Computed values

SrAg₂TeS (Cmcm, #63) / DFT-LDA (remark: doubtful: it includes the strain energy of another functional's geometry) / E_f -0.79 eV/atom
LiBaP (P63/mmc), (11-20) surface, 9.0 Å film / HSE06 hybrid DFT / theoretical band-gap energy 1.41 eV
Sr₂AgCuBiAs (Cm, #8) / r2SCAN meta-GGA / mean separation ⟨d⟩ between arsenic and its 3 closest neighbors 2.545 angstrom / mean separation ⟨d⟩ between bismuth and its 3 closest neighbors 2.770 angstrom
Sc2SiSe (Cmcm), (001) surface, 7.4 Å film / DFT (PBEsol) / E_surf 1.35 J m-2
Ca₂GaAl₂ (C2/m, #12), (010) face, film thickness 8.9 Å / DFT-LDA (remark: doubtful: it includes the strain energy of another functional's geometry) / E_surf 1.02 J m-2
BaSnO₃ (R3̄c, #167) / MS-B86bl / E_f -2.12 eV/atom
Nb6Mn5Ru (Immm), (001) surface, 12.9 Å film / DFT (PBEsol) / E_surf 2.86 J m-2
TaMo₃S₄Se₄ (P1, #1), As dopant on a Se site (As_{Se}) (site 3 of 4), 1 in every 8 substituted / HSE06+D3(BJ) (remark: doubtful: it includes the strain energy of another functional's geometry) / substitution energy 1.64 eV
Zn₈S₃Se₄Te (P3m1, #156), Ga dopant on a Zn site (Ga_{Zn}) (site 2 of 8), 1 in every 24 substituted / HSE06 hybrid DFT / theoretical widest gap in the density of states around EF 0.687 eV / theoretical occupied-unoccupied gap 0.000 eV
Na₃Ca₃InP₄ (P6₃mc, #186), Tl dopant on an In site (Tl_{In}), 1 in every 4 substituted / r2SCAN meta-GGA / lattice constant a 9.366 angstrom / lattice parameter c 7.110 angstrom / average distance from the dopant site to its 4 nearest neighbors 2.587 angstrom / volume change per atom 0.318 %
CaZn₂GaAl (I4̄m2, #119) / r²SCAN+SOC / theoretical band-gap energy 0.00 eV
SrSn₂Te₃ (C2/m, #12), (010) face, film thickness 13.7 Å / HSE06 hybrid DFT (remark: doubtful: it includes the strain energy of another functional's geometry) / E_surf 0.38 J m-2
Hf₂InC (R3m, #160) / SevenNet-0 (machine-learned potential) / E_f -0.73 eV/atom
MgScHfFe (P4mm, #99), neutral antisite Hf on the Fe sublattice (Hf_{Fe}), 32-atom host supercell / r2SCAN meta-GGA / mean density of states in a window of roughly ±0.4 eV centred on EF 0.771 states/eV per atom
Cr₂Rh₂C (R3̄m, #166), (101̄1) face, film thickness 7.0 Å / r2SCAN meta-GGA (remark: doubtful) / magnetization M 0.23 μB per atom
SnF3 (Fm-3m), (001) surface, 8.7 Å film / HSE06 hybrid DFT / E_surf 0.08 J m-2
ordered Cd₀.₂₅Zn₀.₇₅Te (P4̄m2, #115), neutral antisite Cd on the Te sublattice (Cd_{Te}) (next to 4 Zn), 32-atom cell, chemical potentials of the pure elements / HSE06 hybrid DFT (remark: doubtful: it includes the strain energy of another functional's geometry) / E_f 3.87 eV
SrY₂O₄ (Fd3̄m, #227), In dopant on an Y site (In_{Y}), 1 in every 8 substituted / r2SCAN meta-GGA / substitution energy 5.26 eV
Y₂Pt₂In₃ (C2/m, #12), (001) face, film thickness 6.8 Å / r²SCAN+SOC (remark: doubtful: it includes the strain energy of another functional's geometry) / E_surf 1.05 J m-2
Hf₆TiN₇ (R3̄m, #166) / DFT (PBEsol) / mean density of states in a window of roughly ±0.4 eV centred on EF 0.316 states/eV per atom
LaCoBC (Cc, #9) / PBEsol+DMFT / maximum long-time d-shell magnetic moment in the paramagnetic phase 0.349 μB / maximum equal-time d-shell moment 1.491 μB / mass enhancement m*/m 1.495
Ti7WO16 (P1) / r2SCAN meta-GGA / mean separation ⟨d⟩ between tungsten and its 7 closest neighbors 2.036 angstrom
FeCoNi₈ (P4/m, #83) / MACE-MPA-0 (machine-learned potential) / E_f -0.03 eV/atom
IrAu₂Zn₅ (C2/m, #12), neutral Au vacancy (V_{Au}), 32-atom host supercell / DFT-LDA / mean density of states in a window of roughly ±0.4 eV centred on EF 0.295 states/eV per atom
MgAl2B6 (P6/mmm), (10-10) surface, 18.2 Å film / r2SCAN meta-GGA / E_surf 2.80 J m-2
AgTlS (Pnma, #62) / HSE06 hybrid DFT / theoretical widest gap in the density of states around EF 1.078 eV / theoretical occupied-unoccupied gap 1.078 eV
ScZrSi (P6̄2m, #189), neutral Zr vacancy (V_{Zr}), 27-atom host supercell / r2SCAN meta-GGA / mean density of states in a window of roughly ±0.4 eV centred on EF 0.888 states/eV per atom
VCuAl (P4/nmm), (001) surface, 8.4 Å film / HSE06 hybrid DFT / theoretical band-gap energy 0.00 eV
Ni₃Au₃InSn₅ (P3m1, #156), neutral Au vacancy (V_{Au}) (site 1 of 3), 36-atom cell, chemical potentials of the pure elements / rev-vdW-DF2 (remark: doubtful: it includes the strain energy of another functional's geometry) / E_f 1.10 eV
HfTaVSi6 (P2) / r²SCAN+SOC / mean density of states in a window of roughly ±0.4 eV centred on EF 0.272 states/eV per atom
CrGeO4 (I41md), (110) surface, 4.4 Å film / BEEF-vdW / magnetization M 0.33 μB per atom
Sc₄Ag₂InAl (R3̄m, #166), neutral antisite In on the Ag sublattice (In_{Ag}), 32-atom cell, chemical potentials of the pure elements / r2SCAN meta-GGA / E_f -0.36 eV